First-principles data

## bixbyite O3Y2, gallium at an interstitial site (Ga(i)), in the lowest-lying minimum on its diffusion path
hybrid DFT (HSE06) results
remark: not checked against measurements
lowest principal value of the defect elastic dipole, q = +3, Fermi energy at the valence-band maximum (expansion positive): 13.5 eV
intermediate principal value of the force dipole tensor (elastic dipole, positive for dilation of the crystal) in the +3 charge state, EF at the valence band top: 15.2 eV
largest principal elastic dipole component, q = +3, Fermi level referenced to and set at the VBM (positive sign for lattice dilation): 18.4 eV

## clean NiSi(010) slab (Miller indices referred to the Pnma cell with b shortest), Br atom (in Br3Ti; bonded to Ti, and to Si of the surface) of reacted TiBr4 (split into Br3Ti (on Ni and Si) and Br (on Si)), at a coverage of 0.89/nm²
PBEsol ΔSCF on r2SCAN+rVV10 geometries results
remark: not checked against measurements; the thin slab distorts; the surface is metastable, as it has a lower form; other products may be lower
BE(Br 3d5/2) + Φ(adsorbate-free surface) − BE(Br 3d5/2, Br bonded to Ti in TiBr4 gas): -2.11 eV

## reaction MoHCp(CO)3* → MoHCp(CO)2* + CO* on Mo(110) precovered with 1.7 (Cp) per nm², supercell area of 1.75 nm²
harmonic transition-state theory on rev-vdW-DF2 results
remark: this method missed its lab check on clean surfaces' barriers; an earlier saddle may be higher; may be too fast, as any rise to the separated fragments isn't counted
log10 of the probability of reaction per impinging gas molecule at 300 °C, provided the layer does not block it: 0.0

## gas-phase dissociative ionization e⁻ + AlCl2(iPr-amd) → AlCl2⁺ + iPr-amd + 2 e⁻, iPr-amd: N,N'-diisopropylacetamidinato
r2SCAN-D4//ωB97X-D3(BJ) results
remark: not checked against measurements
thermochemical threshold Eth(0 K): 13.14 eV

## zinc-blende ZnS in F-43m, Re on Zn's site
r2SCAN with HSE06 band edges results
remark: spin-orbit coupling matters here, and is left out; less sure for a partly filled d or f shell; a charge may not be stable; an unsure finite-size correction; the host's gap may be too narrow
(2+/3+) level relative to the valence band maximum: 0.26 eV
(2+/3+) level's depth below the conduction band minimum: 3.11 eV

## polar o-phase (Pca21) Hf0.5Zr0.5O2 (111) layer between two grounded Rh (111) contacts, 6 cation planes thick, ordered alloy, fcc Rh strained to fit the film, abrupt single-domain model, polarization counted from cubic fluorite, with 1/2 O added and 1/2 H added for each outermost cation at its top interface
PBEsol on r2SCAN+rVV10 geometries results
remark: not checked against measurements; such voltages were far off in lab checks, mostly with the wrong sign
built-in potential Vbi (n-type Schottky barrier at the top electrode minus that at the bottom, at D = 0): 0.21 V

## amorphous InGaZnO_x (In/Ga/Zn molar ratio 2/3/1), O atom (of those within 4 Å) whose 1s level changes most at an O vacancy (charge 0)
r2SCAN ΔSCF results
remark: not checked against measurements; a learned potential made the glass; some sites may ionize in a larger cell; some sites include a lasting rearrangement of the glass
O 1s core-level shift (CLS) from the mean O 1s binding energy of the defect-free film, averaged over the 3 sites with 3 In and 1 Zn nearest neighbours: -0.43 eV
O 1s core-level shift (CLS) from the mean O 1s binding energy of the defect-free film, averaged over the 5 sites with 1 In and 2 Ga nearest neighbours: -0.19 eV
avg. ΔBE(O 1s) (4 sites bonded to 1 In + 1 Ga + 1 Zn, vs. mean O BE of the defect-free film): -0.46 eV

## In-Ga-O in the amorphous phase (In:Ga at. ratio 1:5), mean spectrum of 8 random O atoms, no defects, quench #1, broadening = 1 eV, energy calibrated to expt. ZnO peak
r2SCAN with half a core hole results
remark: such values missed their lab check; a learned potential made the glass
leading-edge position of the O K-edge XAS at σ_abs = 0.25 Mb: 532.78 eV
centre of gravity of the oxygen K-edge X-ray absorption spectrum over 528–548 eV: 539.38 eV
O K-edge XANES peak energy (peak 1 of 2): 535.1 eV
O K-edge NEXAFS peak energy (2nd peak out of 2): 538.8 eV

## sapphire (Al2O3), aluminum self-interstitial (Al(i)), net magnetization 1 μB (q = +2), 0 μB (q = +1)
HISS results
remark: one charge is never the lowest (negative U); from an extrapolated curve; such barriers missed their lab check, and real ones can be far lower
classical activation energy for electron capture at charge +2, from the CC diagram: 0.03 eV

## reaction AlH2(dmap)* → AlH(dmap)* + H* on Al/Cu-terminated θ-CuAl2(101), dmap: 1-dimethylamino-2-propoxide
harmonic transition-state theory on r2SCAN+rVV10//rev-vdW-DF2 results
remark: the same calculation in rev-vdW-DF2 missed its lab check on barriers; a bond is so stretched that an adsorbate may be little more than its pieces; the path may not begin at the reactant's pose
log10(k1/s⁻¹), forward step, T = 200 °C: 9.1
log10(k1/s⁻¹), forward step, T = 300 °C: 9.7
log10(k1/s⁻¹), forward step, T = 400 °C: 10.2

## β-Ga2O3 in C2/m, Cl on O's site next to Zn on Ga's site, charge +1, spin 1/2, on the Ga site with 4 O at a mean 1.84 Å and the O site with 3 Ga at a mean 1.91 Å, about C1 symmetry, nucleus: Cl with 1 Zn at 2.31 Å and 2 Ga at 2.35 to 2.37 Å, part of the defect, 3.18 Å from the atom with the most spin
DD-PBE0 on HSE06 geometries results
³⁵Cl quadrupole coupling constant: 13.4 MHz
integrated spin magnetization in the atom's Voronoi volume: 0.004 electrons

## dissociation of adsorbed Al(N(CH3)2)2(EtCp) into Al(N(CH3)2)(EtCp) and N(CH3)2, both adsorbed, on Al-terminated Ni2Al3(10-11)
optB88-vdW//rev-vdW-DF2 results
remark: the same calculation in rev-vdW-DF2 missed its lab check; an adsorbate's ring lies on the surface, and has nearly left its metal; the barrier may be far too high, as the path may not begin at the reactant's lowest pose
barrier height from the adsorbed reactant to the transition state: 0.85 eV

## c-BN, magnesium–vacancy complex (MgB–VN), charge -1, spin 1/2, about Cs symmetry, nucleus: B with 4 N at 1.54 to 1.57 Å, 2.45 Å from the atom with the most spin, mean of 2 alike
hybrid DFT (HSE06) results
boron-11 quadrupole coupling constant (QCC): -0.21 MHz
asymmetry parameter η: 0.52
integrated spin magnetization in the atom's Voronoi volume: 0.019 electrons
s contribution to the site's PAW-sphere spin magnetisation: 0.004 electrons
Np↑ − Np↓ in the atom's PAW sphere: 0.011 electrons

## SiO2(101) (α-cristobalite, 4.9 single silanols/nm²), band of the bend of OH bonded to Si (mixed with the motion of the slab's own bonds; one mode per cell) at the reacting site before the step O-HfCl3* + H2 → O-HfHCl2* + HCl (earlier: HfCl4 binds at O-H and loses Cl as HCl), 1.6 nm² surface cell
rev-vdW-DF2 results
remark: not checked against measurements; less sure, as it couples to atoms that were held
infrared intensity I⊥ (per cell, field perpendicular to the surface plane): 39 km/mol

## fluorinated anatase TiO2(101) at 10.3 F/nm², reaction TiI* + F* + HI(g) → TiI2* + HF(g) at a top Ti atom (originally bonded to 4 O and 2 F), 1.16 nm² supercell
r2SCAN+rVV10 results
remark: not checked against measurements; a state may be metastable
reaction energy ΔE for taking up the ligand: 0.68 eV

## 6-atom Pd nucleus on a Pt(111) substrate, lowest-energy isomer identified, without surface reaction
r2SCAN+rVV10 results
remark: this method missed its lab check; the program warned about an electronic state; this method wrongly makes the bulk metal magnetic
energy per atom relative to the bulk metal: 0.40 eV

## p(2×2) asymmetric-dimer phase of clean Si0.5Ge0.5(100), O atom (bonded to 2 Si of the surface) of reacted O2 (split into O (on Si) and O (on Ge and Si)), at a coverage of 0.82/nm²
r2SCAN on r2SCAN+rVV10 geometries results
remark: one random arrangement of the alloy; other products may be lower
Bader effective charge of oxygen in the ground state: -1.60 e
QTAIM charge of O in the presence of the core hole, including the hole's charge: -0.94 e
increase in the adsorbate's Bader electron population with the core hole (an overestimate of the charge transfer): 0.36

## (111) face of bare nickel, ordered monolayer of the amine C12H27N (R-NH2 → RNH2*, R = dodecyl), 1-molecule cell, 4.81 molecules/nm²
BEEF-vdW on rev-vdW-DF2 geometries results
remark: this kind of calculation missed its lab check; such changes were mostly too negative
work function shift ΔΦ on coating: -3.07 eV

## reaction AlH3(N(CH3)3)* → AlH3* + N(CH3)3* on Al/Sc-terminated Al3Sc(111) precovered with 2.5 acac per nm², 2.03 nm² cell, acac: acetylacetonate
optB88-vdW//rev-vdW-DF2 results
remark: the same calculation in rev-vdW-DF2 missed its lab check on clean surfaces' barriers; the barrier may be too high, as the path starts above the reactants' lowest state; the clean surface's cell may differ in width
difference in gas-referenced transition-state energy between the covered and clean surfaces (covered − clean): 1.26 eV

## GaSb in F-43m, under a constant hydrostatic pressure of 4 GPa, in tension along [100], other stresses relaxed, stress and strain counted from the hydrostatic state
DFT (r2SCAN) results
volume change at 15% tensile strain: 6.1 %
volume change at 17.5% tensile strain: 7.2 %
volume change at 20% tensile strain: 8.4 %
volume change at 22.5% tensile strain: 9.2 %
volume change at 25% tensile strain: 10.0 %
volume change at 26.5% tensile strain: 10.2 %

## F-for-OH exchanged (3.4 nm⁻²) reconstructed amorphous InGaZnO4 with OH, recoil ejection of InF from the surface, kick along the outward surface normal applied to InF as a unit, 4 In-O and 1 In-F surface bonds, In 1.99 Å beneath the topmost atom, 1.16 nm² supercell, T = 0 K
RPBE on r2SCAN geometries results
remark: not checked against measurements; a learned potential made the glass
single-point removal energy of neutral InF with no geometry optimization: 6.03 eV

## interface model 2 of SiO2 on Si(001), Si dangling bond (backed by three Si, a model of the Pb1 centre) near the interface, 1.1 Å into the Si from interface 2, total charge 0, reaction: Si• + H2O → Si-OH + H
LC-ωPBE + transition-state theory with a kT/h prefactor results
remark: one path at one site in one model; the released atom ends up bonded, not free; not checked against measurements
base-10 logarithm of the zero-point-corrected forward rate in s⁻¹ at 125 °C: 0.8
base-10 logarithm of the zero-point-corrected forward rate in s⁻¹ at 400 °C: 6.0
log10 k_−1 (k_−1 in s⁻¹, reverse step, ZPE-corrected) at 125 °C: 1.9
log10 k_−1 (k_−1 in s⁻¹, reverse step, ZPE-corrected) at 400 °C: 6.6

## Al(Me-amd) adsorbed on Al-terminated NiAl(100), Me-amd: N,N'-dimethylacetamidinate
RPBE//rev-vdW-DF2 results
remark: the same calculation in rev-vdW-DF2 missed its lab check
formation energy relative to Al(s), CH4(g), NH3(g) and H2(g): 3.85 eV

## β-N4Si3, boron–silicon complex (BSi–SiN), charge +1, spin 1/2, on the N site with 3 Si at a mean 1.73 Å, about C1 symmetry, nucleus: Si with 1 N at 1.94 Å, 1 B at 2.17 Å and 2 Si at 2.21 Å, part of the defect and with the most spin
hybrid DFT (HSE06) results
remark: the isotropic part lacks core polarization
²⁹Si isotropic hyperfine coupling constant: -263 MHz
anisotropic ²⁹Si hyperfine constant b (A∥ = a + 2b): -60.6 MHz